First-principles data

compound; space group; method; result
Rb2BaCdBr6; P21/c; r2SCAN+rVV10; "mean Bader effective charge QB of Rb 0.85 e; mean Bader effective charge QB of Ba 1.55 e; mean Bader effective charge QB of Cd 1.12 e; mean Bader effective charge QB of Br -0.73 e"
HfAs2; P4/nmm; DFT-r2SCAN; "mean Bader effective charge QB of Hf 1.78 e; mean Bader effective charge QB of As -0.89 e"
SrCuZnGe2; I-4m2; DFT-r2SCAN; "mean Bader effective charge QB of Sr 1.37 e; mean Bader effective charge QB of Cu -0.12 e; mean Bader effective charge QB of Zn 0.17 e; mean Bader effective charge QB of Ge -0.71 e"
Ba8Bi4OF2; I4/mmm; r2SCAN+rVV10; "mean Bader effective charge QB of Ba 1.34 e; mean Bader effective charge QB of Bi -1.86 e; mean Bader effective charge QB of O -1.48 e; mean Bader effective charge QB of F -0.89 e"
Cu3CrF8; C2; r2SCAN+U; "mean Bader effective charge QB of Cu 1.24 e; mean Bader effective charge QB of Cr 2.04 e; mean Bader effective charge QB of F -0.72 e"
LaYNi2P2; P-3m1; DFT-r2SCAN; "mean Bader effective charge QB of La 1.51 e; mean Bader effective charge QB of Y 1.79 e; mean Bader effective charge QB of Ni -0.38 e; mean Bader effective charge QB of P -1.26 e"
Na2YbMoO4(PO4); Ibca; DFT-r2SCAN; "mean Bader effective charge QB of Na 0.91 e; mean Bader effective charge QB of Yb 2.25 e; mean Bader effective charge QB of Mo 2.71 e; mean Bader effective charge QB of P 3.88 e; mean Bader effective charge QB of O -1.33 e"
C8H12ClNO6; P-1; r2SCAN+rVV10; "mean Bader effective charge QB of C 0.16 e; mean Bader effective charge QB of H 0.26 e; mean Bader effective charge QB of O -1.11 e; mean Bader effective charge QB of N -1.12 e; mean Bader effective charge QB of Cl 3.32 e"
Sc7Mg2Co2; Imm2; DFT-r2SCAN; "mean Bader effective charge QB of Sc 1.02 e; mean Bader effective charge QB of Mg -0.75 e; mean Bader effective charge QB of Co -2.81 e"
C13H8BrNO3S; P-1; r2SCAN+rVV10; "mean Bader effective charge QB of C 0.05 e; mean Bader effective charge QB of H 0.11 e; mean Bader effective charge QB of O -0.73 e; mean Bader effective charge QB of N 0.35 e; mean Bader effective charge QB of S 0.32 e; mean Bader effective charge QB of Br -0.01 e"
BaMgAu2Sn; I-4m2; DFT-r2SCAN; "mean Bader effective charge QB of Ba 1.32 e; mean Bader effective charge QB of Mg 1.49 e; mean Bader effective charge QB of Au -1.41 e; mean Bader effective charge QB of Sn 0.00 e"
Sr2ZnGe3; Fmmm; DFT-r2SCAN; "mean Bader effective charge QB of Sr 1.36 e; mean Bader effective charge QB of Zn -0.18 e; mean Bader effective charge QB of Ge -0.85 e"
Ba2NiUO6; Fm-3m; r2SCAN+U; "mean Bader effective charge QB of Ba 1.60 e; mean Bader effective charge QB of Ni 1.36 e; mean Bader effective charge QB of U 2.89 e; mean Bader effective charge QB of O -1.24 e"
C6H5O3PSn; Cc; r2SCAN+rVV10; "mean Bader effective charge QB of Sn 1.49 e; mean Bader effective charge QB of H 0.06 e; mean Bader effective charge QB of C -0.15 e; mean Bader effective charge QB of P 3.69 e; mean Bader effective charge QB of O -1.52 e"
Y5Pd2Sb; I4/mcm; DFT-r2SCAN; "mean Bader effective charge QB of Y 1.41 e; mean Bader effective charge QB of Pd -2.27 e; mean Bader effective charge QB of Sb -2.25 e"
Sc6O5; C2/m; DFT-r2SCAN; "mean Bader effective charge QB of Sc 1.34 e; mean Bader effective charge QB of O -1.60 e"
Rb2LiAlH6; P-3m1; DFT-r2SCAN; "mean Bader effective charge QB of Rb 0.81 e; mean Bader effective charge QB of Li 0.87 e; mean Bader effective charge QB of Al 2.34 e; mean Bader effective charge QB of H -0.81 e"
Ca3Rh4Si4; I-43m; DFT-r2SCAN; "mean Bader effective charge QB of Ca 1.40 e; mean Bader effective charge QB of Rh -1.36 e; mean Bader effective charge QB of Si 0.30 e"
Ba2Mg4InSn3; P-4m2; DFT-r2SCAN; "mean Bader effective charge QB of Ba 1.22 e; mean Bader effective charge QB of Mg 1.42 e; mean Bader effective charge QB of In -1.25 e; mean Bader effective charge QB of Sn -2.29 e"
NaUBr6; C2; r2SCAN+U; "mean Bader effective charge QB of Na 0.88 e; mean Bader effective charge QB of U 2.31 e; mean Bader effective charge QB of Br -0.53 e"
Sc5Pt2Au; Pbam; DFT-r2SCAN; "mean Bader effective charge QB of Sc 1.53 e; mean Bader effective charge QB of Pt -2.57 e; mean Bader effective charge QB of Au -2.53 e"
Ca5Zn4In; P4/mmm; DFT-r2SCAN; "mean Bader effective charge QB of Ca 1.29 e; mean Bader effective charge QB of Zn -1.29 e; mean Bader effective charge QB of In -1.30 e"
LiCo(CO3)2; R-3; r2SCAN+U; "mean Bader effective charge QB of Li 0.92 e; mean Bader effective charge QB of Co 1.61 e; mean Bader effective charge QB of C 2.39 e; mean Bader effective charge QB of O -1.22 e"
anticotunnite Na2S; -; DFT-r2SCAN; "mean Bader effective charge QB of Na 0.83 e; mean Bader effective charge QB of S -1.66 e"
C2HN3; Cmc21; DFT-r2SCAN; "mean Bader effective charge QB of C 1.41 e; mean Bader effective charge QB of H 0.48 e; mean Bader effective charge QB of N -1.10 e"
AlAtBr6; P21; r2SCAN+rVV10; "mean Bader effective charge QB of Al 2.35 e; mean Bader effective charge QB of At 1.02 e; mean Bader effective charge QB of Br -0.56 e"
Bi3Se4; R-3m; r2SCAN+rVV10; "mean Bader effective charge QB of Bi 0.99 e; mean Bader effective charge QB of Se -0.74 e"
Zr3Ti2Pt3; P63/mcm; DFT-r2SCAN; "mean Bader effective charge QB of Zr 1.45 e; mean Bader effective charge QB of Ti 1.31 e; mean Bader effective charge QB of Pt -2.32 e"
La2RhZn3; Pmm2; DFT-r2SCAN; "mean Bader effective charge QB of La 1.41 e; mean Bader effective charge QB of Rh -1.29 e; mean Bader effective charge QB of Zn -0.51 e"
Mg3VIr4; P4/mmm; DFT-r2SCAN; "mean Bader effective charge QB of Mg 1.62 e; mean Bader effective charge QB of V 1.38 e; mean Bader effective charge QB of Ir -1.56 e"
RuTa3S8; Imm2; r2SCAN+rVV10; "mean Bader effective charge QB of Ru 0.63 e; mean Bader effective charge QB of Ta 1.88 e; mean Bader effective charge QB of S -0.78 e"
Sr2Pt3ZnGe4; P-4m2; DFT-r2SCAN; "mean Bader effective charge QB of Sr 1.41 e; mean Bader effective charge QB of Pt -1.16 e; mean Bader effective charge QB of Zn 0.20 e; mean Bader effective charge QB of Ge 0.11 e"